First-principles data

CH<sub>3</sub>O adsorbed on the Ru(0001) surface precovered with 11.8 × 10^14 F atoms/cm², 1.02 nm² of surface per periodic cell by rev-vdW-DF2 -> shortest bond from adsorbate O to surface Ru 2.07 Å, C-H bond length within the adsorbate 1.10 Å, C-O bond length within the adsorbate 1.48 Å